DFT results

r2SCAN ΔSCF on r2SCAN+rVV10 geometries predicts that a C atom (bonded to 3 H and Al; one of 2 alike) of intact adsorbed AlMe2(OiPr) on bare Cu(111) (coverage 0.67 per nm²) (remark: not checked against measurements) has a ΔBE (C 1s, adsorbate-free surface WF added) vs. C bonded to 3 H and Al in the gas-phase DMAI monomer, AlMe2(OiPr) of -1.90 eV, an initial-state part of the C 1s shift (relative to C bonded to 3 H and Al in gaseous AlMe2(OiPr), after adding the adsorbate-free surface's work function) of 0.35 eV and a final-state (screening) part of the C 1s shift (relative to C bonded to 3 H and Al in gaseous AlMe2(OiPr), after adding the adsorbate-free surface's work function) of -2.25 eV.

r2SCAN ΔSCF on r2SCAN+rVV10 geometries gives a C atom (bonded to 3 H and C; one of 2 alike) of intact adsorbed iPrOH on Al2O3(0001) (α phase, clean surface) (coverage = 0.73/nm2) (remark: not checked against measurements) a C 1s XPS binding-energy shift relative to C bonded to 3 H and C in gaseous propan-2-ol, mean over 2 such atoms of -0.22 eV, an initial-state part of the C 1s shift (relative to C bonded to 3 H and C in gaseous iPrOH, a mean over 2 such atoms) of 0.70 eV and a final-state (screening) part of the C 1s shift (relative to C bonded to 3 H and C in gaseous iPrOH, a mean over 2 such atoms) of -0.92 eV.